tetragonal Sr2AmZrO6 in P4/mmm by HSE06 -> computed direct band gap 2.74 eV
matlockite-type BaIF in P4/nmm by HSE06 -> computed direct band gap 5.05 eV, calculated density 5.28 g/cm^3, decomposition energy (negative if stable) -40 meV per atom; vs expt.: BaIF (P4/nmm): density 5.45 g/cm³ (Eu-doped)